First-principles data

Q: What does HISS give for a B–vacancy defect pair (BGe–VGe) in germanium (Ge) (net spin 1 μB at charge 0 and 0 μB at charge -1) (remark: the spin is unsure; a lower electronic state was found; the pair isn't bound at some charges; other motions may carry the capture; such barriers missed their lab check, and real ones can be far lower)?
A: The Marcus capture barrier (electron capture at charge 0) is 0.26 eV.

Task: estimate the HISS result for a Li–Sn defect pair (LiZn–SnGa) in monoclinic indium gallium zinc oxide (InGaZnO<sub>4</sub>) (space group #10) (with its cations ordered, net spin 1 μB at charge +1 and 0 μB at charge 0) (remark: from an extrapolated curve; such barriers missed their lab check, and real ones can be far lower).
Answer: Marcus capture barrier (electron capture at charge +1) 0.74 eV, classical capture barrier from the configuration-coordinate curves (hole capture at charge 0) 0.06 eV and Marcus capture barrier (hole capture at charge 0) 0.07 eV

Task: estimate the HISS result for a Bi–Sb defect pair (BiSi–SbSi) in elemental silicon (Si) (net spin 0 μB at charge +2 and 1 μB at charge +1) (remark: the pair isn't bound at some charges; such barriers missed their lab check, and real ones can be far lower).
Answer: Marcus capture barrier (electron capture at charge +2) 0.75 eV

Task: estimate the HSE06 result for Al on Hf's site next to a vacancy of O in monoclinic HfO2 (space group P21/c) (on the O site with 4 Hf neighbours at a mean 2.20 Å, net spin 1 μB at charge 0 and 0 μB at charge -1, in a metastable form at charge 0) (remark: the host also self-traps holes; such barriers missed their lab check, and real ones can be far lower).
Answer: Marcus capture barrier (hole capture at charge -1) 2.46 eV

Task: estimate the r2SCAN result for Fe on La's site in hexagonal La2O3 (space group P-3m1) (net spin 5 μB at charge 0 and 4 μB at charge -1) (remark: the carrier changes its orbital on the way; one vibration describes it poorly; such barriers missed their lab check, and real ones can be far lower).
Answer: Marcus capture barrier (electron capture at charge 0) 0.01 eV

Q: What does HSE06 give for a native Al interstitial (Al<sub>i</sub>) in corundum (aluminum(III) oxide) (net spin 0 μB at charge +3 and 1 μB at charge +2) (remark: one charge is never the lowest (negative U); from an extrapolated curve; such barriers missed their lab check, and real ones can be far lower)?
A: The Marcus capture barrier (electron capture at charge +3) is 0.22 eV and the Marcus capture barrier (hole capture at charge +2) is 1.59 eV.

Q: What does DD-r²SCAN give for a Pd dopant on a Ti site (PdTi) in rutile titanium(IV) oxide (space group #136) (net spin 1 μB at charge +1 and 0 μB at charge 0) (remark: the same atoms are lower as another defect; depends on the cell's size; from an extrapolated curve; such barriers missed their lab check, and real ones can be far lower)?
A: The Marcus capture barrier (electron capture at charge +1) is 1.09 eV.

Task: estimate the HISS result for a Si–vacancy defect pair (SiC–VC) in 4H-carborundum (space group #186) (on the quasi-cubic site of C and the quasi-cubic site of C, net spin 1 μB at charge -1 and 0 μB at charge -2) (remark: the same atoms are lower as another defect; it has rearranged away from the named sites; the carrier changes its orbital on the way; one vibration describes it poorly; other motions may carry the capture; such barriers missed their lab check, and real ones can be far lower).
Answer: Marcus capture barrier (hole capture at charge -2) 1.64 eV

Q: What does DD-r²SCAN give for a vacancy–vacancy defect pair (VO–VO) in α-quartz silicon(IV) oxide (net spin 1 μB at charge +1 and 0 μB at charge 0, in a metastable form at charge +1) (remark: one charge is never the lowest (negative U); such barriers missed their lab check, and real ones can be far lower)?
A: The Marcus capture barrier (hole capture at charge 0) is 0.14 eV.

Q: What does HSE06 give for C on Si's site next to interstitial H in zinc-blende SiGe (space group F-43m) (an ordered alloy, net spin 0 μB at charge +1 and 1 μB at charge 0) (remark: the same atoms are lower as another defect; other motions may carry the capture; such barriers missed their lab check, and real ones can be far lower)?
A: The Marcus capture barrier (electron capture at charge +1) is 1.51 eV.

Q: What does HSE06 give for N on O's site in Si2N2O (space group Cmc21) (net spin 2 μB at charge +1 and 1 μB at charge 0, in a metastable form at charge 0) (remark: the carrier changes its orbital on the way; from an extrapolated curve; such barriers missed their lab check, and real ones can be far lower)?
A: The Marcus capture barrier (hole capture at charge 0) is 0.09 eV.

Task: estimate the r2SCAN result for a N dopant on an O site (NO) in hafnium zirconate (HfZrO<sub>4</sub>) (space group #7) (on the O site with 2 Hf + 2 Zr neighbours at a mean 2.19 Å, net spin 0 μB at charge +5 and 1 μB at charge +4, in a metastable form at charge +5) (remark: it has rearranged away from the named sites; one charge is never the lowest (negative U); an unsure charge correction; one charge would lose its carrier to a band; a lower structure may be missing; the host also self-traps holes; from an extrapolated curve; such barriers missed their lab check, and real ones can be far lower).
Answer: Marcus capture barrier (hole capture at charge +4) 0.46 eV

Task: estimate the r2SCAN result for an Ir dopant on a Ti site (IrTi) in tetragonal strontium titanium trioxide (space group #140) (net spin 2 μB at charge +1 and 1 μB at charge 0) (remark: the carrier changes its orbital on the way; depends on the cell's size; may include a distortion of the host itself; such barriers missed their lab check, and real ones can be far lower).
Answer: Marcus capture barrier (electron capture at charge +1) 0.07 eV and Marcus capture barrier (hole capture at charge 0) 0.05 eV

Task: estimate the DD-r²SCAN result for a Cu dopant on a Hf site (CuHf) in tetragonal hafnium(IV) silicate (HfSiO<sub>4</sub>) (space group #141) (net spin 2 μB at charge -1 and 1 μB at charge -2) (remark: such barriers missed their lab check, and real ones can be far lower).
Answer: Marcus capture barrier (hole capture at charge -2) 0.16 eV

Q: What does HISS give for an As dopant on an O site (AsO) in zinc monoxide (ZnO) (net spin 2 μB at charge +1 and 1 μB at charge 0) (remark: the carrier changes its orbital on the way; such barriers missed their lab check, and real ones can be far lower)?
A: The Marcus capture barrier (electron capture at charge +1) is 0.26 eV and the Marcus capture barrier (hole capture at charge 0) is 0.38 eV.

Q: What does DD-r²SCAN give for a S–vacancy defect pair (SO–VGa) in β-gallium sesquioxide (on the Ga site with 4 O neighbours at a mean 1.84 Å and the O site with 3 Ga neighbours at a mean 1.87 Å, net spin 0 μB at charge +3 and 1 μB at charge +2) (remark: it has rearranged away from the named sites; the same atoms are lower as another defect; one charge is never the lowest (negative U); one vibration describes it poorly; the host also self-traps holes; from an extrapolated curve; such barriers missed their lab check, and real ones can be far lower)?
A: The Marcus capture barrier (hole capture at charge +2) is 0.85 eV.